Simulation summary

1. InGaZnO4 with an amorphous structure, O atom (bonded to 1 In, 1 Ga and 1 Zn at 1.83 to 2.14 Å), sample 8, generated by quenching, no defect introduced: r2SCAN with semicore states (remark: such values missed their lab check; a learned potential made the glass) ¹⁷O quadrupole coupling C_Q (eQV_zz/h) 4.72 MHz